Relaxed structures from a DFT study of these cases:
- W on Ga's site with added H near the interface of amorphous SiO2 on β-Ga2O3(-201)
- W on Ga's site near the interface of amorphous SiO2 on β-Ga2O3(-201)

They can include metastable forms and reference structures, such as a clean host or a free molecule. Learned potentials proposed many of the starting structures, and made any amorphous part.

A periodic cell (Ga59HO156Si33W, charge +3, net moment 1 μB), relaxed in r2SCAN:
250
Lattice="10.5862 0 0 0.3246 10.5813 0 0 0 27.0751" pbc="T T T"
Ga 4.105 6.801 0.287
Ga 8.003 0.581 0.352
Ga 10.276 2.88 0.611
Ga 1.769 4.75 0.677
O 9.783 1.102 0.843
O 3.517 5.152 0.89
O 5.824 7.149 0.902
O 8.064 9.383 0.89
O 8.989 6.53 1.057
O 2.071 0.335 1.219
O 1.419 3.034 1.163
Ga 6.386 8.82 1.251
O 10.775 8.879 1.259
O 6.968 1.616 1.431
O 3.046 7.978 1.378
O 4.127 2.373 1.483
O 6.311 4.469 1.476
O 5.152 10.093 1.506
O 9.1 3.833 1.601
O 0.857 5.942 1.723
Ga 4.57 4.078 2.218
Ga 9.046 8.436 2.248
Ga 0.155 0.073 2.258
Ga 5.329 1.197 2.314
Ga 7.459 3.223 2.294
Ga 6.595 6.101 2.334
Ga 2.483 2.081 2.402
Ga 1.486 7.536 2.407
Ga 3.527 9.597 2.371
Ga 9.713 5.439 2.524
O 7.205 7.985 2.967
O 0.799 1.494 3.342
O 1.713 9.297 3.321
O 9.534 10.034 3.269
O 3.494 0.724 3.447
O 3.003 3.648 3.443
O 5.104 5.664 3.422
O 10.053 7.273 3.419
O 5.8 2.863 3.461
O 7.977 5.309 3.464
O 6.348 0.113 3.667
O 8.52 2.289 3.706
O 4.51 8.55 3.692
O 10.703 4.39 3.801
O 2.302 6.546 3.826
Ga 8.037 0.592 4.135
Ga 10.239 2.667 4.184
Ga 1.853 4.808 4.212
Ga 4.041 6.869 4.231
Ga 6.19 9.033 4.205
Ga 5.612 3.055 5.249
Ga 1.551 9.399 5.188
Ga 3.408 0.928 5.268
Ga 7.809 5.174 5.282
Ga 9.966 7.285 5.262
O 5.074 1.404 5.904
O 7.274 3.541 5.944
O 1.03 7.773 5.911
O 3.201 9.846 5.875
O 0.078 0.003 6.039
O 9.46 5.653 5.974
O 8.762 8.467 6.023
O 7.893 0.684 6.054
O 2.265 2.121 6.094
O 10.102 2.786 6.09
O 4.468 4.216 6.115
O 1.705 4.902 6.113
O 6.627 6.355 6.075
O 3.876 7.014 6.106
O 6.028 9.13 6.061
Ga 9.415 10.017 7.004
Ga 6.103 0.33 7.058
Ga 0.71 1.536 7.072
Ga 8.328 2.409 7.069
Ga 2.912 3.635 7.097
Ga 10.544 4.509 7.085
Ga 5.074 5.753 7.069
Ga 2.114 6.645 7.059
Ga 7.23 7.891 7.053
Ga 4.25 8.787 7.052
O 9.508 1.186 8.112
O 3.313 5.406 8.129
O 5.475 7.527 8.083
O 7.615 9.633 8.056
O 6.787 1.813 8.214
O 1.121 3.299 8.17
O 8.987 3.904 8.211
O 0.585 6.035 8.182
O 2.734 8.17 8.151
O 4.893 10.303 8.153
O 10.392 8.944 8.295
O 1.708 0.494 8.353
O 3.909 2.602 8.414
O 6.06 4.74 8.432
O 8.22 6.834 8.403
Ga 7.791 5.103 8.838
Ga 9.965 7.242 8.766
Ga 1.521 9.384 8.784
Ga 5.603 3.026 8.947
Ga 3.399 0.916 8.964
Ga 5.133 7.72 9.84
Ga 7.393 9.955 9.829
Ga 3.101 5.514 9.94
Ga 9.321 1.372 9.952
Ga 0.955 3.417 10.018
O 9.095 10.269 10.433
O 6.924 8.142 10.462
O 0.386 1.797 10.632
O 4.726 6.084 10.65
O 2.608 3.908 10.659
O 9.793 7.296 10.701
O 4.163 8.931 10.727
O 1.281 9.463 10.651
O 5.954 0.332 10.849
O 3.157 1.144 10.809
O 5.531 3.227 10.839
O 7.664 5.206 10.808
O 2.026 6.798 10.768
O 10.354 4.565 11.003
O 8.178 2.367 11.097
W 7.963 7.058 11.54
Ga 10.232 9.28 11.584
Ga 0.556 6.152 11.716
Ga 2.581 8.46 11.669
Ga 5.747 4.826 11.838
Ga 1.489 0.763 11.911
Ga 6.482 1.812 11.934
Ga 8.797 3.927 11.941
Ga 3.592 2.798 11.997
H 4.138 6.741 12.024
Ga 4.644 10.475 11.98
O 8.651 8.659 12.454
O 6.379 6.487 12.592
O 10.405 0.167 12.689
O 2.912 9.995 12.703
O 4.823 1.584 12.799
O 0.719 7.879 12.823
O 4.22 4.425 12.899
O 3.771 7.16 12.868
O 1.978 2.313 12.958
O 1.468 5.159 13.036
O 8.947 6.046 12.978
O 7.019 3.758 13.168
O 5.706 9.352 13.183
O 7.535 0.736 13.351
O 9.716 3.021 13.381
Ga 9.268 1.252 13.56
Ga 7.461 9.557 13.569
Ga 0.878 3.54 13.748
Ga 3.112 5.629 13.761
Ga 5.498 7.656 13.831
Si 8.466 6.607 14.502
Si 0.618 7.914 14.467
O 7.396 7.862 14.542
Si 7.003 3.905 14.841
O 1.722 6.854 15.022
O 0.915 9.411 14.955
O 9.822 7.291 15.067
O 7.834 5.282 15.191
O 0.736 4.223 15.443
O 4.702 7.263 15.373
O 9.35 0.556 15.485
O 7.665 2.556 15.477
O 5.523 4.036 15.505
O 3.148 5.153 15.698
Si 1.498 5.512 15.992
Si 0.57 10.486 16.109
O 1.211 1.182 16.281
Si 8.111 1.302 16.4
O 3.284 2.784 16.401
Si 4.214 4.09 16.452
O 6.931 0.285 16.811
Si 4.786 8.041 16.776
O 3.846 9.38 16.844
O 6.335 8.477 17.064
Si 2.168 2.043 17.318
O 0.916 6.014 17.364
O 0.451 9.626 17.438
O 8.945 1.737 17.679
O 4.493 4.564 17.964
O 4.214 7.118 17.98
Si 6.76 9.756 17.966
O 3.063 1.093 18.233
O 8.101 4.146 18.158
O 1.328 3.01 18.302
Si 3.8 10.133 18.305
O 9.121 6.436 18.698
Si 4.864 5.915 18.845
O 6.463 6.14 18.779
Si 10.737 6.309 18.783
O 5.376 10.119 18.776
Si 8.471 2.739 18.866
Si 0.954 9.263 18.962
O 7.999 9.483 18.966
Si 7.883 5.462 19.098
O 2.546 9.494 19.128
O 0.719 7.71 19.285
O 7.097 2.17 19.504
Si 0.654 3.474 19.732
O 0.556 5.088 19.734
O 9.749 2.842 19.834
O 10.499 10.146 19.836
O 4.291 5.92 20.344
Si 8.959 9.775 20.268
O 7.871 4.953 20.622
Si 6.885 1.557 21.012
O 1.464 3.058 21.033
O 7.989 0.398 21.098
O 5.393 0.969 21.174
O 9.1 8.527 21.282
O 3.266 10.328 21.71
O 7.304 2.725 22.037
Si 7.274 4.344 22.018
Si 4.373 5.603 21.964
Si 4.117 0.825 22.166
O 5.713 4.722 22.157
O 3.517 2.297 22.339
Si 2.318 3.352 22.382
O 3.009 4.813 22.353
O 0.873 8.805 22.519
Si 9.816 8.645 22.75
Si 2.145 9.797 22.824
O 4.511 6.892 22.936
O 8.251 4.911 23.157
O 1.169 0.591 23.341
O 9.249 9.992 23.47
O 4.667 0.394 23.619
O 9.322 7.331 23.558
O 1.376 3.129 23.708
O 3.069 9.196 24.003
Si 8.262 6.216 24.117
O 6.73 6.652 24.244
Si 0.856 1.748 24.396
Si 5.208 7.149 24.414
Si 4.407 9.886 24.645
O 9.861 1.607 24.724
O 5.474 8.713 24.813
Si 8.963 0.227 24.865
O 7.641 0.68 25.649
O 8.716 5.794 25.596
O 4.268 6.556 25.577
O 1.576 1.477 25.847
O 9.926 9.692 25.887
O 4.047 10.579 26.07
O 0.252 7.218 26.312
O 1.809 9.39 26.325
Si 2.229 0.211 26.643
O 10.715 4.622 26.711
Si 9.791 6.035 26.746
Si 0.378 8.779 26.67

A periodic cell (Ga59HO156Si33W, charge +3, net moment 1 μB), relaxed in r2SCAN:
250
Lattice="10.5862 0 0 0.3246 10.5813 0 0 0 27.0751" pbc="T T T"
Ga 4.105 6.799 0.284
Ga 8.005 0.58 0.352
Ga 10.278 2.877 0.608
Ga 1.77 4.749 0.675
O 9.785 1.1 0.846
O 3.517 5.15 0.889
O 5.824 7.146 0.899
O 8.066 9.381 0.889
O 8.989 6.527 1.057
O 2.073 0.334 1.22
O 1.42 3.034 1.164
Ga 6.388 8.817 1.244
O 10.775 8.876 1.259
O 6.971 1.614 1.431
O 3.047 7.975 1.38
O 4.13 2.372 1.482
O 6.314 4.465 1.474
O 5.154 10.09 1.506
O 9.102 3.829 1.6
O 0.857 5.94 1.722
Ga 4.573 4.075 2.215
Ga 9.047 8.435 2.248
Ga 0.156 0.072 2.259
Ga 5.332 1.195 2.312
Ga 7.463 3.219 2.295
Ga 6.6 6.098 2.329
Ga 2.485 2.08 2.4
Ga 1.484 7.535 2.405
Ga 3.527 9.596 2.368
Ga 9.715 5.434 2.523
O 7.207 7.981 2.964
O 0.802 1.491 3.345
O 1.713 9.297 3.32
O 9.535 10.032 3.271
O 3.498 0.723 3.445
O 3.007 3.644 3.445
O 5.107 5.661 3.417
O 10.054 7.271 3.419
O 5.803 2.86 3.461
O 7.98 5.306 3.463
O 6.351 0.113 3.667
O 8.522 2.287 3.71
O 4.511 8.551 3.691
O 10.703 4.386 3.801
O 2.3 6.543 3.823
Ga 8.04 0.589 4.142
Ga 10.242 2.663 4.189
Ga 1.853 4.804 4.209
Ga 4.04 6.867 4.217
Ga 6.192 9.033 4.198
Ga 5.617 3.048 5.25
Ga 1.545 9.404 5.185
Ga 3.409 0.931 5.263
Ga 7.815 5.17 5.28
Ga 9.969 7.283 5.261
O 5.074 1.399 5.907
O 7.274 3.542 5.949
O 1.033 7.774 5.908
O 3.198 9.849 5.867
O 0.075 0.005 6.038
O 9.465 5.651 5.974
O 8.772 8.467 6.028
O 7.894 0.682 6.06
O 2.265 2.114 6.098
O 10.103 2.784 6.095
O 4.473 4.21 6.117
O 1.707 4.898 6.111
O 6.633 6.351 6.073
O 3.877 7.01 6.094
O 6.033 9.129 6.055
Ga 2.116 6.646 7.043
Ga 7.239 7.889 7.048
Ga 4.251 8.785 7.017
Ga 9.425 10.014 7.018
Ga 6.108 0.33 7.063
Ga 0.713 1.526 7.082
Ga 8.329 2.408 7.073
Ga 2.915 3.627 7.095
Ga 10.545 4.504 7.087
Ga 5.08 5.748 7.06
O 9.508 1.183 8.116
O 3.316 5.406 8.116
O 5.477 7.524 8.06
O 7.62 9.632 8.058
O 6.784 1.822 8.215
O 1.121 3.292 8.17
O 8.982 3.907 8.214
O 0.594 6.031 8.184
O 2.754 8.16 8.157
O 4.897 10.283 8.16
O 10.414 8.937 8.304
O 1.714 0.475 8.36
O 3.913 2.594 8.413
O 8.224 6.832 8.401
O 6.045 4.761 8.459
Ga 7.787 5.105 8.849
Ga 9.97 7.238 8.776
Ga 1.541 9.365 8.833
Ga 3.403 0.908 8.97
Ga 5.6 3.035 8.956
Ga 5.081 7.857 9.77
Ga 7.397 9.952 9.834
Ga 2.996 5.543 9.896
Ga 9.314 1.366 9.957
Ga 0.946 3.408 10.019
O 6.878 8.149 10.445
O 9.096 10.262 10.431
O 0.376 1.792 10.631
O 2.597 3.925 10.64
O 4.637 6.186 10.644
O 1.963 6.815 10.744
O 9.761 7.29 10.704
O 4.105 8.992 10.714
O 1.288 9.457 10.693
O 5.937 0.342 10.82
O 3.145 1.169 10.809
O 5.535 3.244 10.848
O 7.661 5.195 10.819
O 10.343 4.563 10.989
O 8.169 2.359 11.105
H 4.288 6.57 11.525
W 7.921 7.065 11.532
Ga 10.224 9.274 11.601
Ga 0.517 6.161 11.72
Ga 2.595 8.433 11.762
Ga 1.47 0.759 11.918
Ga 6.478 1.783 11.928
Ga 8.808 3.922 11.931
Ga 3.573 2.812 11.989
Ga 5.8 4.751 11.957
Ga 4.615 10.502 11.983
O 8.613 8.665 12.432
O 6.328 6.484 12.558
O 10.38 0.175 12.694
O 2.902 10.028 12.73
O 4.817 1.604 12.793
O 0.679 7.886 12.834
O 1.961 2.327 12.944
O 4.193 4.439 12.883
O 3.702 7.205 12.857
O 1.436 5.169 13.028
O 8.903 6.06 12.979
O 5.678 9.368 13.147
O 7.014 3.762 13.2
O 7.512 0.722 13.354
O 9.704 3.022 13.379
Ga 9.243 1.252 13.571
Ga 7.425 9.537 13.582
Ga 3.088 5.694 13.705
Ga 5.349 7.675 13.75
Ga 0.869 3.547 13.752
Si 8.421 6.629 14.502
Si 0.578 7.925 14.48
O 7.339 7.862 14.515
Si 6.997 3.918 14.877
O 1.671 6.864 15.034
O 0.895 9.423 14.953
O 9.772 7.324 15.07
O 7.821 5.297 15.209
O 0.718 4.222 15.444
O 4.725 7.264 15.374
O 9.338 0.567 15.491
O 7.664 2.566 15.493
O 5.509 4.041 15.51
O 3.131 5.171 15.666
Si 1.487 5.513 15.984
Si 0.559 10.494 16.112
O 1.202 1.188 16.285
Si 8.107 1.309 16.415
O 3.26 2.808 16.396
Si 4.187 4.116 16.438
O 6.923 0.298 16.823
Si 4.803 8.05 16.765
O 3.864 9.393 16.83
O 6.351 8.483 17.071
Si 2.161 2.051 17.319
O 0.916 5.995 17.371
O 0.439 9.631 17.438
O 8.947 1.737 17.692
O 4.466 4.588 17.951
O 4.223 7.143 17.981
Si 6.76 9.762 17.974
O 3.071 1.101 18.219
O 8.103 4.145 18.159
O 1.319 3.006 18.312
Si 3.805 10.14 18.292
O 9.121 6.436 18.699
Si 4.857 5.928 18.838
O 6.46 6.135 18.776
Si 10.738 6.306 18.784
O 5.375 10.122 18.781
Si 8.47 2.742 18.875
Si 0.954 9.265 18.957
O 8.002 9.493 18.973
Si 7.882 5.464 19.095
O 2.546 9.503 19.112
O 0.722 7.711 19.278
O 7.095 2.175 19.51
Si 0.65 3.477 19.741
O 0.553 5.091 19.745
O 9.745 2.846 19.847
O 10.505 10.146 19.841
O 4.287 5.93 20.34
Si 8.963 9.782 20.272
O 7.871 4.955 20.621
Si 6.887 1.56 21.017
O 1.463 3.059 21.04
O 7.997 0.406 21.103
O 5.396 0.967 21.179
O 9.1 8.531 21.285
O 3.266 10.329 21.712
O 7.3 2.729 22.043
Si 7.273 4.348 22.015
Si 4.372 5.609 21.959
Si 4.118 0.826 22.167
O 5.713 4.73 22.152
O 3.52 2.298 22.342
Si 2.321 3.354 22.385
O 3.011 4.816 22.352
O 0.873 8.806 22.523
Si 9.816 8.647 22.752
Si 2.145 9.799 22.825
O 4.51 6.896 22.934
O 8.249 4.915 23.155
O 1.169 0.592 23.344
O 9.251 9.996 23.472
O 4.667 0.394 23.621
O 9.32 7.335 23.562
O 1.382 3.131 23.714
O 3.068 9.197 24.005
Si 8.26 6.218 24.117
O 6.728 6.652 24.247
Si 0.858 1.751 24.398
Si 5.205 7.15 24.413
Si 4.407 9.887 24.646
O 9.862 1.611 24.728
O 5.471 8.712 24.818
Si 8.965 0.23 24.866
O 8.715 5.793 25.596
O 4.264 6.554 25.575
O 7.642 0.682 25.651
O 1.575 1.477 25.851
O 9.927 9.695 25.89
O 4.048 10.579 26.072
O 0.25 7.218 26.312
O 1.81 9.388 26.328
Si 2.229 0.21 26.644
O 10.716 4.62 26.709
Si 9.79 6.033 26.745
Si 0.378 8.778 26.67

A periodic cell (Ga59HO156Si33W, charge +2, net moment 2 μB), relaxed in r2SCAN:
250
Lattice="10.5862 0 0 0.3246 10.5813 0 0 0 27.0751" pbc="T T T"
Ga 4.104 6.827 0.3
Ga 8 0.598 0.363
Ga 10.273 2.895 0.629
Ga 1.767 4.766 0.687
O 9.785 1.114 0.842
O 3.517 5.168 0.876
O 5.825 7.171 0.905
O 8.06 9.399 0.895
O 8.98 6.541 1.056
O 2.072 0.343 1.221
O 1.425 3.042 1.15
Ga 6.384 8.84 1.286
O 10.771 8.892 1.263
O 6.96 1.638 1.426
O 3.042 8 1.384
O 4.125 2.388 1.485
O 6.307 4.483 1.473
O 5.146 10.114 1.514
O 9.09 3.855 1.596
O 0.847 5.969 1.71
Ga 4.567 4.095 2.222
Ga 0.156 0.087 2.269
Ga 5.326 1.215 2.328
Ga 7.454 3.24 2.304
Ga 6.594 6.114 2.335
Ga 9.043 8.458 2.261
Ga 2.482 2.099 2.409
Ga 1.483 7.552 2.418
Ga 3.528 9.614 2.392
Ga 9.706 5.459 2.533
O 7.205 8.001 2.974
O 0.797 1.517 3.335
O 1.711 9.317 3.327
O 9.533 10.053 3.271
O 2.997 3.672 3.432
O 5.096 5.681 3.411
O 10.049 7.29 3.421
O 3.493 0.743 3.455
O 5.796 2.877 3.464
O 7.971 5.321 3.463
O 6.358 0.118 3.658
O 8.527 2.296 3.692
O 4.524 8.558 3.688
O 10.71 4.398 3.779
O 2.309 6.554 3.813
Ga 8.038 0.608 4.156
Ga 10.237 2.685 4.197
Ga 1.851 4.824 4.226
Ga 4.043 6.883 4.243
Ga 6.195 9.048 4.232
Ga 1.545 9.421 5.204
Ga 3.409 0.943 5.285
Ga 5.609 3.07 5.26
Ga 7.8 5.202 5.291
Ga 9.953 7.312 5.273
O 5.081 1.412 5.897
O 7.278 3.557 5.924
O 9.464 5.665 5.949
O 1.029 7.784 5.891
O 3.206 9.854 5.867
O 0.066 0.026 6.036
O 8.747 8.493 6.019
O 7.893 0.709 6.057
O 2.257 2.142 6.083
O 10.098 2.811 6.088
O 4.459 4.238 6.103
O 1.697 4.922 6.112
O 6.614 6.386 6.06
O 3.867 7.029 6.105
O 6.025 9.151 6.075
Ga 9.4 10.04 7.026
Ga 6.102 0.35 7.089
Ga 0.701 1.56 7.078
Ga 8.319 2.44 7.082
Ga 2.905 3.656 7.1
Ga 10.528 4.537 7.101
Ga 5.07 5.774 7.076
Ga 2.103 6.666 7.067
Ga 7.223 7.909 7.08
Ga 4.245 8.8 7.074
O 9.509 1.217 8.113
O 3.308 5.422 8.124
O 5.463 7.539 8.08
O 2.714 8.194 8.132
O 7.619 9.666 8.07
O 4.881 10.327 8.144
O 6.779 1.851 8.197
O 1.12 3.32 8.164
O 8.972 3.936 8.202
O 0.572 6.063 8.171
O 1.707 0.509 8.339
O 10.395 8.952 8.278
O 3.905 2.612 8.396
O 6.055 4.749 8.415
O 8.227 6.827 8.385
Ga 9.956 7.262 8.798
Ga 1.513 9.404 8.791
Ga 7.775 5.116 8.896
Ga 3.394 0.932 8.967
Ga 5.592 3.042 8.955
Ga 3.136 5.535 9.943
Ga 5.233 7.734 9.874
Ga 7.423 9.921 9.887
Ga 9.336 1.395 9.964
Ga 0.979 3.435 10.02
O 6.95 8.187 10.441
O 9.141 10.284 10.41
O 0.414 1.809 10.62
O 2.637 3.921 10.645
O 4.76 6.093 10.645
O 9.84 7.337 10.712
O 4.19 8.938 10.713
O 1.308 9.481 10.652
O 3.171 1.155 10.803
O 5.51 3.214 10.838
O 7.621 5.116 10.82
O 2.055 6.81 10.761
O 5.979 0.368 10.853
O 10.38 4.585 10.972
O 8.215 2.361 11.141
W 8.009 7.031 11.601
Ga 10.249 9.287 11.581
Ga 0.574 6.167 11.7
Ga 2.614 8.47 11.658
Ga 5.786 4.83 11.812
Ga 1.516 0.771 11.908
Ga 8.814 3.973 11.949
Ga 6.495 1.831 11.966
Ga 3.622 2.805 11.986
H 4.174 6.752 12.023
Ga 4.678 10.473 11.973
O 8.712 8.724 12.488
O 6.403 6.456 12.627
O 10.439 0.183 12.688
O 2.941 10.003 12.698
O 4.825 1.581 12.811
O 0.762 7.875 12.819
O 2 2.327 12.949
O 4.245 4.429 12.888
O 3.799 7.168 12.864
O 1.485 5.168 13.029
O 9.003 5.914 12.989
O 6.996 3.709 13.186
O 5.724 9.353 13.204
O 7.53 0.761 13.385
O 9.732 3.032 13.383
Ga 9.268 1.267 13.502
Ga 7.49 9.557 13.541
Ga 0.891 3.548 13.732
Ga 3.137 5.629 13.736
Ga 5.545 7.643 13.832
Si 8.488 6.561 14.474
O 7.431 7.833 14.535
Si 0.63 7.901 14.452
Si 6.997 3.885 14.842
O 1.747 6.862 15.027
O 9.847 7.245 15.046
O 0.912 9.398 14.954
O 7.827 5.261 15.192
O 0.752 4.222 15.436
O 4.723 7.26 15.372
O 9.351 0.544 15.487
O 7.666 2.555 15.507
O 5.523 4.016 15.525
O 3.16 5.149 15.692
Si 1.512 5.514 15.974
Si 0.56 10.476 16.096
O 1.209 1.168 16.284
Si 8.118 1.287 16.392
O 3.276 2.78 16.415
Si 4.21 4.084 16.452
O 6.932 0.279 16.82
Si 4.797 8.037 16.767
O 3.859 9.379 16.839
O 6.343 8.468 17.079
Si 2.158 2.031 17.318
O 0.931 6.004 17.358
O 0.451 9.619 17.434
O 8.94 1.714 17.689
O 4.48 4.56 17.969
O 4.216 7.12 17.977
Si 6.762 9.755 17.968
O 3.052 1.083 18.24
O 8.098 4.135 18.156
O 1.315 2.992 18.308
Si 3.804 10.126 18.299
O 9.119 6.429 18.677
Si 4.86 5.912 18.835
O 6.461 6.13 18.778
Si 10.737 6.302 18.761
O 5.377 10.119 18.78
Si 8.461 2.726 18.859
Si 0.959 9.252 18.949
O 7.998 9.486 18.98
Si 7.884 5.457 19.085
O 2.553 9.475 19.122
O 0.713 7.701 19.279
O 7.085 2.171 19.509
Si 0.636 3.47 19.727
O 0.54 5.083 19.723
O 9.733 2.837 19.837
O 10.514 10.136 19.836
O 4.291 5.927 20.339
Si 8.971 9.78 20.267
O 7.879 4.96 20.617
Si 6.899 1.556 21.017
O 1.435 3.071 21.041
O 8.023 0.416 21.096
O 5.421 0.937 21.201
O 9.1 8.536 21.29
O 3.279 10.315 21.709
O 7.306 2.732 22.039
Si 7.281 4.351 22.009
Si 4.377 5.607 21.955
O 5.719 4.729 22.149
Si 4.118 0.828 22.16
O 3.524 2.307 22.266
O 3.013 4.816 22.346
Si 2.322 3.356 22.366
O 0.874 8.806 22.526
Si 9.815 8.654 22.757
Si 2.149 9.796 22.822
O 4.512 6.893 22.93
O 8.254 4.92 23.152
O 1.178 0.598 23.321
O 9.255 10.005 23.477
O 4.622 0.449 23.644
O 9.316 7.342 23.564
O 1.409 3.124 23.71
O 3.067 9.2 24.007
Si 8.262 6.219 24.121
O 6.727 6.644 24.249
Si 0.881 1.745 24.395
Si 5.211 7.168 24.405
Si 4.406 9.895 24.644
O 9.886 1.611 24.727
O 5.5 8.739 24.746
Si 8.974 0.24 24.874
O 8.718 5.795 25.597
O 4.268 6.614 25.581
O 7.654 0.705 25.653
O 1.613 1.464 25.833
O 9.925 9.7 25.892
O 4.06 10.541 26.092
O 0.241 7.229 26.309
O 1.805 9.391 26.326
Si 2.24 0.2 26.654
O 10.715 4.633 26.713
Si 0.374 8.786 26.679
Si 9.788 6.042 26.755
